| crystal | space group | system | expt. | method | result |
|---|---|---|---|---|---|
| LaNi2PO | Cmcm | - | - | r²SCAN | density of states within about 0.2 eV of the Fermi level 0.441 states/eV per atom |
| Ti2CAs | R-3m, rhombohedral | - | - | MS-PBEl | volume 13.4 Å³/atom |
| AlB4N5 | I-4m2 | +1% uniaxial strain along [110] | - | PET-MAD-S 1.6 (machine-learned potential) | mean lattice thermal conductivity at 300 K 260.2 W/(m K); lattice thermal conductivity across the c axis at 300 K 320.7 W/(m K); mean lattice thermal conductivity at 300 K with a single isotope of each element 307.9 W/(m K) |
| GaAl2P3 | Imm2, orthorhombic | at 8 gigapascals | - | r²SCAN | volume 18.9 Å³/atom |
| SrCuAgTe2 | I-4m2 | - | - | optPBE-vdW | energy of mixing from SrAg2Te2 and SrCu2Te2 in the I4/mmm structure 30.88 meV/atom |
| MgO | F-43m | - | MgO (phase not stated): band gap = 7.8 eV (bulk value, approximate) | DD-r2SCANH | calculated band gap 7.09 eV |
| Rb2Mg2H4ClF | I4/mmm | - | - | SG4 | volume 15.8 Å³/atom |
| V2GaC MAX phase | - | biaxially strained by -1.5% in the (0001) plane | - | PBEsol | lowest optical phonon at the zone centre (negative if imaginary) 98.83 cm⁻¹ |